DFT results

Q: What does HSE06 give for ordered Si<sub>0.5</sub>Ge<sub>0.1</sub>Sn<sub>0.4</sub> (I-4m2)?
A: The unit-cell edge length a is 4.186 Å, the c-axis lattice parameter is 29.59 Å, the volumetric mass density is 4.406 g cm⁻³, the nearest-neighbor distance averaged over all atoms is 2.552 Å, the shortest bond length from Si to its first coordination sphere is 2.475 Å and the maximum distance from Si to its first-shell neighbors is 2.589 Å.

Q: What does r²SCAN give for ordered GaP<sub>0.8</sub>Sb<sub>0.2</sub> (Cm)?
A: The lowest zone-centre optic mode frequency (negative when imaginary) is 63.10 1/cm.

Task: estimate the PBEsol result for HfZr2Nb6Mo3 (Cmmm).
Answer: volumetric mass density 9.333 g cm⁻³, nearest-neighbor distance averaged over all atoms 2.803 Å, c-axis lattice parameter 6.884 Å, average distance between Hf and its 14 nearest neighbours 3.104 Å and average distance between Zr and its 14 nearest neighbours 3.111 Å

Task: estimate the WC result for HfZr3Pd2 (P4mm).
Answer: D(E) averaged from about 0.2 eV below to about 0.2 eV above E<sub>F</sub> 0.727 states/eV per atom